r2SCAN ΔSCF run on amorphous In-Zn oxide (In:Zn = 1:5), Zn atom (with a share of the trapped electrons; neighbours O at 1.95, 2.04 and 2.06 Å; nearest metal Zn at 2.46 Å; 1.81 Å from the defect) at an O vacancy (charge 0; the missing O was bonded to 4 Zn; nearest metals Zn at 1.7 Å, Zn at 1.7 Å, Zn at 1.8 Å, Zn at 2.4 Å and Zn at 3.2 Å) (remark: not checked against measurements; a learned potential made the glass) finished: ΔBE(Zn 2p) relative to the Zn mean in the defect-free film = 0.34 eV